We ran LAK on r²SCAN geometries on an In atom (bonded to 5 O; 3.22 Å from the defect) at interstitial H (charge +1; as a hydroxyl; nearest metals In at 2.6 Å, In at 2.7 Å, Zn at 2.9 Å, In at 3.2 Å and In at 3.3 Å) in amorphous In-Ga-Zn oxide (In:Ga:Zn = 4:2:3) (remark: such values missed their lab check, which had only other elements; a learned potential made the glass) and found that its indium-115 quadrupolar coupling C_Q is 273 MHz.
When an In atom (bonded to 5 O; to 6 O without the defect; 2.33 Å from the defect) at an O vacancy (charge +2; the missing O was bonded to 1 In, 2 Ga and 1 Zn; nearest metals Ga at 2.2 Å, Ga at 2.2 Å, In at 2.3 Å, Zn at 2.7 Å and In at 3.3 Å) in a-InGaZnO4 is calculated with HSE06 on r²SCAN geometries (remark: such values missed their lab check, which had only other elements; a learned potential made the glass), the indium-115 quadrupolar coupling C_Q is -131 MHz.
We ran HSE06 on r²SCAN geometries on an In atom (with a share of the trapped electrons; neighbours O at 2.09, 2.10, 2.14 and 2.19 Å; nearest metal In at 2.95 Å; 3.92 Å from the defect) at interstitial H (charge -1; as a hydroxyl; nearest metals In at 2.6 Å, In at 2.6 Å, Zn at 2.7 Å, In at 2.7 Å and In at 2.9 Å) in a-InZnO (In:Zn = 1:1) (remark: such values missed their lab check, which had only other elements; a learned potential made the glass; it may ionize in a larger cell; metals trap two of the electrons, and in HSE06 such forms are almost never as stable as charge +1) and found that its indium-115 quadrupolar coupling C_Q is 277 MHz and its EFG asymmetry parameter η is 0.78.
When an In atom (bonded to 5 O at 2.07 to 2.26 Å) in a-InGaZnO (In:Ga:Zn = 3:1:2) (no defects, quench #4) is calculated with LAK on r²SCAN geometries (remark: such values missed their lab check, which had only other elements; a learned potential made the glass), the indium-115 quadrupolar coupling C_Q is 327 MHz.
When an In atom (bonded to 6 O at 2.08 to 2.38 Å) in a-InGaZnO (In:Ga:Zn = 2:1:1) (no defects, quench #1) is calculated with HSE06 on r²SCAN geometries (remark: such values missed their lab check, which had only other elements; a learned potential made the glass), the indium-115 quadrupolar coupling C_Q is 218 MHz.
When an In atom (neighbours O at 2.10, 2.12, 2.13, 2.15, 2.33 and 2.51 Å; nearest metal Ga at 3.09 Å; 3.2 Å from the defect) at interstitial H (charge +1; as a hydroxyl; nearest metals Ga at 2.4 Å, In at 2.6 Å, In at 2.6 Å, In at 2.9 Å and Ga at 3.2 Å) in amorphous In-Ga-Zn oxide (In:Ga:Zn = 4:1:1) is calculated with HSE06 on r²SCAN geometries (remark: such values missed their lab check, which had only other elements; a learned potential made the glass), the indium-115 quadrupolar coupling C_Q is -149 MHz and the EFG asymmetry parameter η is 0.86.
When an In atom (bonded to 6 O; to 5 O without the defect; 3.95 Å from the defect) at an O vacancy holding one H (charge -1; as H on metal; the missing O was bonded to 1 In and 2 Zn; nearest metals Zn at 1.8 Å, In at 2.1 Å, Zn at 2.8 Å, Zn at 2.8 Å and Zn at 3.0 Å) in amorphous In-Ga-Zn oxide (In:Ga:Zn = 1:3:6) is calculated with r2SCAN (remark: such values missed their lab check, which had only other elements; a learned potential made the glass; it may ionize in a larger cell; metals trap two of the electrons, and in HSE06 such forms are almost never as stable as charge +1), the indium-115 quadrupolar coupling C_Q is 259 MHz and the EFG asymmetry parameter η is 0.40.
We ran r2SCAN on an In atom (bonded to 6 O; 3.89 Å from the defect) at an O vacancy holding one H (charge -1; as H on metal; the missing O was bonded to 2 In and 1 Ga; nearest metals In at 1.8 Å, In at 2.2 Å, Ga at 2.9 Å, Ga at 3.2 Å and Ga at 3.2 Å) in a-InGaO (In:Ga = 2:1) (remark: such values missed their lab check, which had only other elements; a learned potential made the glass; it may ionize in a larger cell; metals trap two of the electrons, and in HSE06 such forms are almost never as stable as charge +1; the sign means little, as η is near 1) and found that its indium-115 quadrupolar coupling C_Q is 44 MHz and its EFG asymmetry parameter η is 0.90.
When an In atom (bonded to 6 O; 3.76 Å from the defect) at an O vacancy holding one H (charge +1; as H on metal; the missing O was bonded to 1 In, 1 Ga and 1 Zn; nearest metals Ga at 1.8 Å, Zn at 2.0 Å, In at 2.5 Å, Zn at 3.3 Å and In at 3.8 Å) in a-InGaZnO (In:Ga:Zn = 5:1:6) is calculated with HSE06 on r²SCAN geometries (remark: such values missed their lab check, which had only other elements; a learned potential made the glass; the sign means little, as η is near 1), the indium-115 quadrupolar coupling C_Q is 191 MHz.
We ran r2SCAN on an In atom (bonded to 4 O; to 5 O without the defect; 3.23 Å from the defect) at interstitial H (charge +1; as a hydroxyl; nearest metals Zn at 2.3 Å, Ga at 2.4 Å, Ga at 2.7 Å, Zn at 2.9 Å and Zn at 3.1 Å) in a-InGaZnO (In:Ga:Zn = 1:1:2) (remark: such values missed their lab check, which had only other elements; a learned potential made the glass; includes a lasting rearrangement of the glass) and found that its indium-115 quadrupolar coupling C_Q is 196 MHz and its EFG asymmetry parameter η is 0.69.
When an In atom (bonded to 5 O; to 6 O without the defect; 2.21 Å from the defect) at an O vacancy (charge 0; the missing O was bonded to 1 In and 3 Zn; nearest metals Zn at 1.7 Å, Zn at 1.9 Å, In at 2.2 Å, Zn at 2.4 Å and Zn at 3.1 Å) in a-InZnO (In:Zn = 1:3) is calculated with LAK on r²SCAN geometries (remark: such values missed their lab check, which had only other elements; a learned potential made the glass; it may ionize in a larger cell), the indium-115 quadrupolar coupling C_Q is 212 MHz.
When an In atom (bonded to 6 O at 2.12 to 2.30 Å) in a-InGaZnO (In:Ga:Zn = 10:1:1) (no defects, quench #3) is calculated with r²SCAN with semicore states (remark: such values missed their lab check, which had only other elements; a learned potential made the glass), the indium-115 quadrupolar coupling C_Q is -150 MHz.
We ran LAK on r²SCAN geometries on an In atom (bonded to 5 O; to 6 O without the defect; 3.55 Å from the defect) at an O vacancy holding two H (charge +2; as one H on metal and a hydroxyl; the missing O was bonded to 1 In and 3 Zn; nearest metals In at 2.0 Å, Zn at 2.1 Å, Zn at 2.3 Å, Zn at 2.8 Å and Zn at 3.1 Å) in a-InGaZnO (In:Ga:Zn = 3:1:1) (remark: such values missed their lab check, which had only other elements; a learned potential made the glass) and found that its indium-115 quadrupolar coupling C_Q is 260 MHz.
When an In atom (bonded to 5 O and 1 H; to 6 O without the defect; 1.93 Å from the defect) at interstitial H (charge -1; as H on metal; nearest metals Zn at 1.6 Å, In at 1.9 Å, In at 3.0 Å, Zn at 3.3 Å and Zn at 3.3 Å) in a-InGaZnO (In:Ga:Zn = 2:2:1) is calculated with HSE06 on r²SCAN geometries (remark: such values missed their lab check, which had only other elements; a learned potential made the glass; usually not the lowest form at this charge; includes a lasting rearrangement of the glass), the indium-115 quadrupolar coupling C_Q is -143 MHz.
We ran LAK on r²SCAN geometries on an In atom (bonded to 5 O; 2.62 Å from the defect) at an O vacancy (charge +2; the missing O was bonded to 3 In and 2 Zn; nearest metals Zn at 2.2 Å, In at 2.4 Å, In at 2.4 Å, Zn at 2.4 Å and In at 2.6 Å) in a-InZnO (In:Zn = 1:2) (remark: such values missed their lab check, which had only other elements; a learned potential made the glass) and found that its indium-115 quadrupolar coupling C_Q is 212 MHz.
When an In atom (bonded to 6 O; 3.28 Å from the defect) at an O vacancy (charge +2; the missing O was bonded to 3 In and 1 Zn; nearest metals In at 2.1 Å, Zn at 2.1 Å, In at 2.3 Å, In at 2.7 Å and In at 3.3 Å) in a-InGaZnO (In:Ga:Zn = 2:1:2) is calculated with HSE06 on r²SCAN geometries (remark: such values missed their lab check, which had only other elements; a learned potential made the glass), the indium-115 quadrupolar coupling C_Q is -244 MHz.